DFT results

According to r2SCAN+U, NiAuF6 (P-1) has a largest atomic moment of 1.66 μB, a magnetisation of 0.12 T and a lead of parallel spins over the best other order of 4 meV per magnetic atom.
At the r2SCAN+U level, CsMnO<sub>2</sub> (I4<sub>1</sub>/amd) shows a largest atomic moment of 3.35 μB, a magnetisation of 0.58 T, a size of the spin polarisation at Fermi level of 100 % and a lead of parallel spins over the best other order of 100 meV per magnetic atom.
At the r2SCAN+U+rVV10 level, KMnO2 (Pmmn) shows a net moment of 0.0 μB per atom.
At the r2SCAN level, BaHfSiO5 (P-1) shows a volume of 14 Å³ per atom.
According to r2SCAN+U, SrBiMnFeO6 (R3) has a calculated least direct gap of 1.73 eV.
At the PBE level, Tm4Pt7Al6 (Im-3m) shows an energy of formation of -1.1 eV per atom.
According to r2SCAN+U+rVV10, CoICl (I2<sub>1</sub>2<sub>1</sub>2<sub>1</sub>) has a density of 3.92 g/cm³ and an energy above competing phases of 50 meV/atom.
According to r2SCAN+rVV10, RbBaPS<sub>4</sub> (Pnma) has an energy of formation of -1.4 eV per atom.
At the PBE level, Ba<sub>3</sub>BiO (Pm-3m) shows a volume of 33 Å³ per atom.
At the r2SCAN+rVV10 level, CrTiO4 (Cmmm) shows a largest atomic moment of 1.81 μB.
According to HSE06, RbNaCu<sub>2</sub>O<sub>4</sub> (P2<sub>1</sub>/m) has a calculated least direct gap of 3.12 eV.
According to r2SCAN, Ta<sub>4</sub>N<sub>5</sub> (I4/m) has a density of 13.12 g/cm³, an energy above competing phases of 52 meV/atom, a cohesive energy of 7.47 eV/atom and a states at Fermi level of 0.16 per eV per atom.